calcium orthotellurate [R-3], at 300 K / r²SCAN / κ_L along a in a single 100 nm grain 2.7 W m⁻¹ K⁻¹ / intragranular κ_lat along the b axis (grain size 100 nm) 2.7 W m⁻¹ K⁻¹ / grain-interior phonon thermal conductivity parallel to c at 100 nm grain size 2.2 W m⁻¹ K⁻¹
praseodymium oxybromide [P4/nmm], at 600 K / r2SCAN+rVV10 / κ_L along a in a single 100 nm grain 3.2 W m⁻¹ K⁻¹ / intragranular κ_lat along the b axis (grain size 100 nm) 3.2 W m⁻¹ K⁻¹ / grain-interior phonon thermal conductivity parallel to c at 100 nm grain size 0.91 W m⁻¹ K⁻¹
Sm2TiO5 [Pnma], at 600 K / r²SCAN / κ_L along a in a single 100 nm grain 2.0 W m⁻¹ K⁻¹ / intragranular κ_lat along the b axis (grain size 100 nm) 3.8 W m⁻¹ K⁻¹ / grain-interior phonon thermal conductivity parallel to c at 100 nm grain size 2.1 W m⁻¹ K⁻¹
gadolinia [R-3c], at 600 K / r²SCAN / κ_L along a in a single 100 nm grain 3.5 W m⁻¹ K⁻¹ / intragranular κ_lat along the b axis (grain size 100 nm) 3.5 W m⁻¹ K⁻¹ / grain-interior phonon thermal conductivity parallel to c at 100 nm grain size 2.8 W m⁻¹ K⁻¹
KNiAsO4 [R-3], at 300 K / r2SCAN+U / κ_L along a in a single 100 nm grain 3.7 W m⁻¹ K⁻¹ / intragranular κ_lat along the b axis (grain size 100 nm) 3.7 W m⁻¹ K⁻¹ / grain-interior phonon thermal conductivity parallel to c at 100 nm grain size 1.6 W m⁻¹ K⁻¹
AgCuHgSiSe4 [I-4], at 300 K / r²SCAN / κ_L along a in a single 100 nm grain 0.55 W m⁻¹ K⁻¹ / intragranular κ_lat along the b axis (grain size 100 nm) 0.55 W m⁻¹ K⁻¹ / grain-interior phonon thermal conductivity parallel to c at 100 nm grain size 0.42 W m⁻¹ K⁻¹
Cu3MnSe2S2 [Cmm2], at 300 K / r²SCAN / κ_L along a in a single 100 nm grain 2.5 W m⁻¹ K⁻¹ / intragranular κ_lat along the b axis (grain size 100 nm) 2.5 W m⁻¹ K⁻¹ / grain-interior phonon thermal conductivity parallel to c at 100 nm grain size 2.5 W m⁻¹ K⁻¹
FeSeS [P21/c], at 600 K / r²SCAN / κ_L along a in a single 100 nm grain 7.9 W m⁻¹ K⁻¹ / intragranular κ_lat along the b axis (grain size 100 nm) 8.4 W m⁻¹ K⁻¹ / grain-interior phonon thermal conductivity parallel to c at 100 nm grain size 8.7 W m⁻¹ K⁻¹
InP4N7 [Pmn21], at 300 K / r²SCAN / κ_L along a in a single 100 nm grain 4.1 W m⁻¹ K⁻¹ / intragranular κ_lat along the b axis (grain size 100 nm) 7.0 W m⁻¹ K⁻¹ / grain-interior phonon thermal conductivity parallel to c at 100 nm grain size 6.4 W m⁻¹ K⁻¹
CaBe2N2 [I4/mcm], at 300 K / r²SCAN / κ_L along a in a single 100 nm grain 16 W m⁻¹ K⁻¹ / intragranular κ_lat along the b axis (grain size 100 nm) 16 W m⁻¹ K⁻¹ / grain-interior phonon thermal conductivity parallel to c at 100 nm grain size 6.6 W m⁻¹ K⁻¹
RhRuF6 [R-3], at 300 K / r²SCAN / κ_L along a in a single 100 nm grain 11 W m⁻¹ K⁻¹ / intragranular κ_lat along the b axis (grain size 100 nm) 11 W m⁻¹ K⁻¹ / grain-interior phonon thermal conductivity parallel to c at 100 nm grain size 17 W m⁻¹ K⁻¹
BaVTeO6 [P-31c], at 300 K / r²SCAN / κ_L along a in a single 100 nm grain 3.6 W m⁻¹ K⁻¹ / intragranular κ_lat along the b axis (grain size 100 nm) 3.6 W m⁻¹ K⁻¹ / grain-interior phonon thermal conductivity parallel to c at 100 nm grain size 1.8 W m⁻¹ K⁻¹
CaAs2O6 [P-31m], at 300 K / r²SCAN / κ_L along a in a single 100 nm grain 14 W m⁻¹ K⁻¹ / intragranular κ_lat along the b axis (grain size 100 nm) 14 W m⁻¹ K⁻¹ / grain-interior phonon thermal conductivity parallel to c at 100 nm grain size 5.0 W m⁻¹ K⁻¹
Gd3NiAlS7 [P63], at 600 K / r²SCAN / κ_L along a in a single 100 nm grain 0.73 W m⁻¹ K⁻¹ / intragranular κ_lat along the b axis (grain size 100 nm) 0.73 W m⁻¹ K⁻¹ / grain-interior phonon thermal conductivity parallel to c at 100 nm grain size 1.1 W m⁻¹ K⁻¹
Sr2Cu2HfS5 [C2/m], at 300 K / r²SCAN / κ_L along a in a single 100 nm grain 0.94 W m⁻¹ K⁻¹ / intragranular κ_lat along the b axis (grain size 100 nm) 2.5 W m⁻¹ K⁻¹ / grain-interior phonon thermal conductivity parallel to c at 100 nm grain size 0.81 W m⁻¹ K⁻¹
CrSiAsO [Pmc21], at 600 K / r²SCAN / κ_L along a in a single 100 nm grain 1.3 W m⁻¹ K⁻¹ / intragranular κ_lat along the b axis (grain size 100 nm) 1.0 W m⁻¹ K⁻¹ / grain-interior phonon thermal conductivity parallel to c at 100 nm grain size 1.2 W m⁻¹ K⁻¹